Simulation summary

1. BaCdSbH (Pmn2_1): r2SCAN meta-GGA crystallographic density Dx 5.93 g cm⁻³, energy relative to the most stable decomposition products 19 meV per atom, E_coh 2.74 eV atom⁻¹
2. lead erbium mercury telluride Pb4Er4HgTe11 (C2/m): DFT (PBEsol) (remark: 4f moments left out) net spin moment 0.00 μB per atom
3. Lu5YCu4 (Cm): r2SCAN meta-GGA net spin moment 0.14 μB per atom
4. potassium iridium antimonide K3Ir4Sb4 (I-43m): r2SCAN meta-GGA net spin moment 0.00 μB per atom
5. Li3CrO3F (Pmmm): r²SCAN+U crystallographic density Dx 3.62 g cm⁻³, energy relative to the most stable decomposition products 53 meV per atom, D(EF) 0.22 per eV per atom
6. K4P3H7 (R3): GW (G0W0 from r²SCAN) calculated Eg 5.29 eV
7. Sc2GeSi2 (Pmmn): r2SCAN meta-GGA heat of formation -0.66 eV atom⁻¹
8. GeNCl (Pca21): r²SCAN, averaged at 300 K avg. mh* 3.73 m0
9. monoclinic RuP4: r2SCAN meta-GGA (remark: without LO-TO splitting) highest Γ-point phonon frequency 523 1/cm
10. strontium gallium niobium oxide Sr2GaNbO6 (R-3): DD-r²SCANH with spin-orbit coupling offset of the lowest direct gap above the band gap computed with DD-r²SCANH 0.00 eV
11. HfNbHS4 (P6_3/mmc): r²SCAN+D4 atomic volume 18.3 Å3/atom
12. CaSiB (P6_3/mmc): r2SCAN meta-GGA atomic volume 15.9 Å3/atom
13. tungsten rhenium telluride WReTe2 (P-4m2): r²SCAN+rVV10 (remark: the magnetic order is undecided) net spin moment 0.10 μB per atom
14. titanium tungsten carbide TiW2C3 (R3m): DFT (PBEsol) resistivity ρ at 300 K 29.9 μΩ-cm
15. ZrOS (P2_13): r²SCAN+rVV10 net spin moment 0.00 μB per atom
16. thallium fluoride TlF (P4_2/m): HSE06 hybrid DFT calculated min. direct gap 2.97 eV
17. intermetallic Y4Ni2Zn3 (P2/m): r2SCAN meta-GGA net spin moment 0.00 μB per atom
18. NaCaAs (F-43m): r2SCAN meta-GGA crystallographic density Dx 2.77 g cm⁻³, energy relative to the most stable decomposition products -40 meV per atom, E_coh 3.06 eV atom⁻¹
19. Nb3AsTe3 (P63/m): r²SCAN+rVV10 crystallographic density Dx 7.27 g cm⁻³, energy relative to the most stable decomposition products -11 meV per atom, E_coh 5.05 eV atom⁻¹, D(EF) 0.33 per eV per atom
20. PbCd2O4 (Pbam): r2SCAN meta-GGA heat of formation -1.18 eV atom⁻¹
21. Sr4SiI4 (C2/m): r²SCAN+rVV10 heat of formation -1.51 eV atom⁻¹
22. potassium sodium antimonide KNa2Sb (Fm-3m): HSE06 hybrid DFT calculated min. direct gap 1.39 eV, crystallographic density Dx 2.98 g cm⁻³, energy relative to the most stable decomposition products 1 meV per atom [experiment: band gap 1.0 eV (cubic, AlCu2Mn type, p-type)]
23. rubidium gold antimonide Rb2AuSb (Cmcm): r²SCAN+rVV10 net spin moment 0.00 μB per atom
24. intermetallic YCd2In (Fm-3m): r2SCAN meta-GGA crystallographic density Dx 7.55 g cm⁻³, energy relative to the most stable decomposition products 158 meV per atom, E_coh 2.43 eV atom⁻¹, D(EF) 0.25 per eV per atom
25. silver cadmium tantalum sulfide AgCdTaS4 (I222): r²SCAN+rVV10 net spin moment 0.00 μB per atom
26. calcium beryllium fluoride CaBeF4 (I4_1/amd): r²SCAN+rVV10 atomic volume 11.8 Å3/atom
27. intermetallic CaMg3Hg4 (Im-3m): r2SCAN meta-GGA atomic volume 22.2 Å3/atom
28. intermetallic Y7Pt3 (P6_3mc): DFT (PBEsol) lowest plasma frequency ωp along any direction 1.48 eV, intraband plasma frequency maximised over crystal directions 1.58 eV, vF (rms) 1.18 10⁵ m/s, ρ × λ 27.0 10⁻¹⁶ Ω m², ρ0λ along the optimal transport axis 25.3 10⁻¹⁶ Ω m², resistivity times electron mean free path along the axis where the product is largest 27.8 10⁻¹⁶ Ω m²
29. cinnabar-type HgSe (P3_221): HSE06 hybrid DFT calculated Eg 1.42 eV [experiment: HgSe (F-43m): band gap 0.0 eV (zero-gap material)]
30. Ba2B3S6I (R32): HSE06 hybrid DFT εs 6.6
31. strontium zinc phosphide Sr2ZnP2 (Pmmn): r2SCAN meta-GGA conduction-band density of states effective mass 0.54 m0, m*e along the lightest axis 0.15 m0, heaviest principal electron mass 0.83 m0, splitting between the lowest and next conduction bands at the conduction band minimum 0.72 eV, hole density-of-states effective mass 0.70 m0, smallest principal effective mass of holes 0.15 m0
32. NbOBrCl (C2): r2SCAN meta-GGA crystallographic density Dx 4.03 g cm⁻³, energy relative to the most stable decomposition products 2 meV per atom, E_coh 4.90 eV atom⁻¹